At the PBEsol on r2SCAN geometries level, the mean line of the regular Pt atoms inside the electrode in a stack of Pt/a-HfO2/Pt junction with (111)-oriented electrodes (remark: one small model of the interface; the stack has a lower, rebuilt form) shows a site-to-site standard deviation of the initial-state Pt 4f binding energy shift of 0.03 eV.